{"compound": "P42/nmc-phase Hf0.5Zr0.5O2 whose cation sites are 6.25% La and whose anion sites are 3.12% Cl", "system": "σ = 0, single SQS configuration, Hf15Zr15La2O62Cl2", "method": "r2SCAN+rVV10", "remark": "the tetragonal cell is distorted, and is tetragonal only on average", "mean qB(La) [e]": 2.17, "mean qB(Hf) [e]": 2.73, "mean qB(Zr) [e]": 2.67, "mean qB(Cl) [e]": -0.71, "mean qB(O) [e]": -1.35}
{"compound": "amorphous oxide of In and Ga in the atomic ratio 3:1", "system": "In atom (bonded to 6 O; 3.10 Å from the defect) at interstitial H (charge +1; as a hydroxyl; nearest metals In at 2.4 Å, In at 2.6 Å, Ga at 2.8 Å, In at 2.8 Å and In at 3.0 Å)", "method": "LAK on r2SCAN geometries", "remark": "such values missed their lab check, which had only other elements; a learned potential made the glass; includes a lasting rearrangement of the glass", "¹¹⁵In quadrupolar coupling constant C_Q [MHz]": -374}
{"compound": "second transition state in the aqueous cleavage of the Ti-N bond of TiF3-NHTi(OH)3 (a cluster model of the oxidised surface of a nitride of Ti) by HCl", "system": "3 further explicit waters, etchant at 1 mol/L, its parts already together, a path on which the metal first binds the new group; at this point: Ti-N breaks", "method": "B3LYP-D4/C-PCM", "Ti–N distance to the leaving group [Å]": 3.129, "imag. freq. (abs. value) [cm^-1]": 77}
{"compound": "amorphous SiO2 with Si-CH3 at a density of 4.1 nm⁻²", "system": "one impact of a neutral 25 eV Ar atom, incident along the normal, on a line that passes 0.98 Å from H 1.2 Å above the top and 1.54 Å from H 1.4 Å above the top, slab at 0 K, at the moment of the greatest force on the projectile", "method": "PBEsol on r2SCAN geometries", "remark": "not checked against measurements; one trajectory, not a mean; a learned potential made the glass", "potential energy relative to the slab at rest and the projectile at infinity [eV]": 10.06}
{"compound": "amorphous oxide of Ga and Zn in the atomic ratio 1:1", "system": "O atom (bonded to 1 Ga and 2 Zn; 3.73 Å from the defect) at an O vacancy (charge 0; the missing O was bonded to 1 Ga and 3 Zn; nearest metals Zn at 1.5 Å, Zn at 1.6 Å, Zn at 1.9 Å, Ga at 1.9 Å and Zn at 3.7 Å)", "method": "DFT-r2SCAN", "remark": "such values missed their lab check; a learned potential made the glass", "C_Q (e²qQ/h) of ¹⁷O [MHz]": 5.89, "asymmetry ηQ of the quadrupole coupling tensor": 0.53}
{"compound": "hafnium(IV) oxide", "space_group": "Pca21", "system": "Si–Ti complex (Si_Hf–Ti_Hf), charge +1, spin 1/2, about C1 symmetry, nucleus: Si with 6 O at 1.77 to 1.86 Å, part of the defect, 1.83 Å from the atom with the most spin", "method": "DD-PBE0 on HSE06 geometries", "remark": "a lower, rearranged state exists; the electron may be partly the host's own", "N↑ − N↓ in the atom's Voronoi cell [electrons]": -0.012}
{"compound": "transition state of the gas-phase reaction Mo(N(CH3)2)4 + cyclo[NHSiH2NHSiH2] → Mo(NHSiH2NHSiH2N(CH3)2)(N(CH3)2)3", "system": "singlet path, step 1 of 2; second reactant: a molecular model of a silazane ring of two Si; surface modeled: silicon nitride", "method": "ωB97X-D3(BJ)", "r(Mo–N) of the scissile bond [Å]": 2.05, "Mayer bond index of the Mo-N bond that the reaction cleaves": 0.62, "r(Si–N) of the scissile bond [Å]": 1.75, "Mayer bond index of the Si-N bond that the reaction cleaves": 0.98, "r(Mo–N) for the bond made in the reaction [Å]": 3.39, "Mo–N Mayer BO (bond made in the reaction)": 0.05}
{"compound": "diffusion of the interstitial B along the Σ5 (310)[001] symmetric tilt grain boundary in CsCl-type NiAl", "method": "RPBE", "remark": "not checked against measurements", "barrier height for diffusive migration along [001] [eV]": 0.83, "barrier height for diffusive migration along [1-30] [eV]": 2.62, "lowest activation energy for migration along the boundary minus that in the bulk [eV]": 0.65, "migration barrier in the easiest direction minus the bulk's, plus the segregation energy [eV]": -2.45}
{"compound": "the aqueous cleavage of the Si-Cl bond of Si(SiH3)3-Cl (a cluster model of silicon after a halogen's etch) by HF2⁻", "system": "1 further explicit water, etchant at 1 mol/L, associative path", "method": "r2SCAN-D4/SMD//B3LYP-D4", "remark": "this method missed its lab check; with so few waters the barrier may be far off", "effective activation Gibbs energy at 25 °C (maximum rise above the lowest preceding minimum, reactants included) [kJ/mol]": 20.7, "log10 of the pseudo-first-order Eyring rate constant per bond in s⁻¹ at 25 °C and 1 mol/L etchant": 9.2}
{"compound": "β-Si3N4(0001) surface bearing 6.0 OH and 6.0 NH per nm², with 4.0 HCl per nm² adsorbed", "system": "simulation cell with a 1.50 nm² cross-section parallel to the surface", "method": "r2SCAN+rVV10", "remark": "a rebuilt layer, which a real surface needn't reach; the starting surface has a lower form", "average Bader charge on added H atoms coordinated to 1 N [e]": 0.47, "d(H-N), mean for added H bonded to 1 N [Å]": 1.031}
{"compound": "wurtzite gallium mononitride", "space_group": "P63mc", "system": "In–Mn complex (In_Ga–Mn_Ga), charge 0, spin 2, about Cs symmetry, nucleus: Ga with 4 N at 1.94 Å, 3.26 Å from the atom with the most spin, mean of 2 alike", "method": "PBEsol on HSE06 geometries", "remark": "the isotropic part lacks core polarization", "⁶⁹Ga isotropic hyperfine coupling [MHz]": 14.4, "⁶⁹Ga anisotropic hyperfine parameter b (A∥ = a + 2b) [MHz]": 0.82}
{"compound": "clean Rh(111)", "system": "ordered monolayer of the thiol C11H25NS (R-SH → RS* + ½ H2, R = 11-aminoundecyl), molecular coverage 4.6 nm⁻², 2 per periodic cell", "method": "optB88-vdW on rev-vdW-DF2 geometries", "remark": "not checked against measurements", "reaction energy per molecule relative to the uncoated surface and gas-phase molecules (negative = favorable) [eV]": -3.17}
{"compound": "α-Ga2O3", "space_group": "R-3c", "system": "P on O's site, charge +5, P relaxed off the site, like an interstitial beside a vacancy", "method": "DFT-r2SCAN", "off-center displacement of P [Å]": 1.36}
{"compound": "Ga-site-doped GaP (F-43m) with 7.7×10²⁰ Al atoms per cm³ (3.12% of that sublattice)", "system": "non-SOC calculation, ordered array of neutral impurities, host at its undoped r2SCAN lattice constants", "method": "HSE06 on r2SCAN geometries", "remark": "not checked against measurements", "ΔE_VBM (doped minus undoped, host cores aligned) [eV]": -0.015, "valence-band-edge spectral weight after doping [%]": 100, "percentage contribution of aluminum to the valence band maximum (VBM) [%]": 0.4, "doping-induced conduction band edge shift (aligned at the host cores) [eV]": -0.012, "CBM spectral weight [%]": 99, "CBM weight on Al [%]": 1.3}
{"compound": "4H-carborundum", "system": "S–C complex (S_C–C_i), k-type C site, M = 1 μB (q = +3), M = 0 μB (q = +2), metastable structure at q = +2", "method": "DD-r2SCAN + one-dimensional multiphonon theory with HSE06 coupling", "remark": "the pair isn't bound at some charges; the repulsion is overstated; such values missed their lab check badly, and real capture can be far faster", "hole capture cross-section σp at 300 K via direct multiphonon emission, defect charge q = +2 before capture [cm²]": 6e-20}
{"compound": "Pt(111)/Pca2_1-Hf0.5Zr0.5O2(111)/Pt(111) junction in short circuit", "system": "6 cation planes thick, ordered alloy, fcc Pt strained to fit the film, abrupt single-domain model, polarization counted from cubic fluorite, with Al in place of all the outermost cations and 1/2 O removed for each outermost cation at its top interface", "method": "RPBE on r2SCAN+rVV10 geometries", "remark": "not checked against measurements; an electrode reconstructed; such voltages were far off in lab checks, mostly with the wrong sign", "V_built-in (top-electrode minus bottom-electrode electron barrier, zero electric displacement) [V]": 0.24}
{"compound": "titanium carbosilicide", "space_group": "P63/mmc", "system": "vacancy-assisted vanadium migration, substitutional on the Si site, paired with V_Si", "method": "optB86b-vdW on r2SCAN geometries", "m_V, lowest-energy state [μB]": 0}
{"compound": "bare Ge(100) in the p(2×2) buckled-dimer reconstruction", "system": "Si atom (bonded to 3 H and N; one of 3 alike) of intact adsorbed trisilylamine, θ = 0.78 nm⁻²", "method": "r2SCAN ΔSCF on r2SCAN+rVV10 geometries", "remark": "not checked against measurements; at best metastable, as a reacted form is lower", "Si 2p3/2 core-level shift with respect to gaseous SiH3(NSi2H6) (its Si bound to 3 H and N) [eV]": -0.71, "Si 2p3/2 initial-state shift with respect to Si bound to 3 H and N in the gas-phase SiH3(NSi2H6) molecule [eV]": 1.14, "ΔEFS for Si 2p3/2 relative to Si bonded to 3 H and N in gaseous SiH3(NSi2H6) [eV]": -1.85}
{"compound": "Si(111) surface with each topmost Si atom bonded to one H atom", "system": "etch step (*Si)GeI3 + H2O(g) → *SiH + GeI3(OH)(g) (H2O breaking the last Ge-Si back bond), computational cell spanning 1.15 nm² in the surface plane", "method": "r2SCAN+rVV10", "remark": "a structure isn't fully relaxed", "outward dipole moment of the cell at the TS relative to the unreacted surface [e Å]": 0.31, "Hirshfeld charge of the reacting Si in the TS [e]": -0.05, "Hirshfeld charge of the reacting Ge in the TS [e]": 0.28, "Hirshfeld charge of the reacting O in the TS [e]": -0.17, "Hirshfeld charge of the reacting H in the TS [e]": 0.08}
{"compound": "decomposition SiI3CH3* → CH3* + SiI3* on MoSi2(110) (tetragonal, Mo/Si-terminated)", "method": "rev-vdW-DF2", "remark": "this method missed its lab check; a much lower path may exist", "intrinsic activation energy of the surface step, from the adsorbed reactant [eV]": 1.82, "apparent activation barrier, referenced to the gas-phase reactant [eV]": -1.10}
{"compound": "N on O's site with added H near the interface of amorphous Al2O3 on amorphous In3GaZn2O8", "system": "0.1 Å into the amorphous In3GaZn2O8 from interface 1", "method": "TASK", "remark": "one site in one model; a metastable level in HSE06; the glass itself may hold the carrier; the passivant doesn't stay bonded at the defect; includes a wider rearrangement of the stack; the same calculation in HSE06 missed its lab check", "thermodynamic transition level ε(+3/+2) relative to the valence band maximum of amorphous In3GaZn2O8 [eV]": 0.07}
{"compound": "amorphous-phase GeSe2", "system": "one CO molecule, lowest-energy site in one cell, centered 3.29 Å from the nearest atom of the pristine glass, shortest contact C–Se 3.41 Å", "method": "rev-vdW-DF2 on r2SCAN+rVV10 geometries", "remark": "not checked against measurements; a learned potential made the glass", "gas insertion energy E_ins (w.r.t. the free gas, negative for binding) [eV]": -0.25}
{"compound": "single Nb adatom at an A step (with a square microfacet) of Re(0001)", "method": "r2SCAN+rVV10", "remark": "this method missed its lab check on barriers", "diffusion barrier for hops on the terrace above the step [eV]": 0.330, "diffusion barrier for hopping along the lower step edge [eV]": 0.469, "step-down diffusion barrier via the hopping mechanism, relative to the upper-edge site [eV]": 0.864, "saddle-point energy for hopping down the step relative to the terrace-diffusion saddle point [eV]": 0.844, "push-out barrier for step descent, from the upper edge [eV]": 0.605, "additional step-edge barrier for exchange descent, taken as descent saddle energy minus terrace saddle energy [eV]": 0.585}
{"compound": "F on O's site in amorphous Ga-Zn oxide (Ga:Zn = 2:1)", "system": "at an O site originally bonded to Ga at 1.84 Å, Ga at 1.88 Å, Zn at 1.96 Å", "method": "HSE06 (relaxed in HSE06)", "remark": "a learned potential made the glass; not checked against measurements; one site in one model; includes a lasting rearrangement of the glass", "Fermi level, counted upwards from the conduction band minimum, at which the ion takes two electrons and parts into a neutral O vacancy and a distant ion (charge +1) [eV]": 0.31}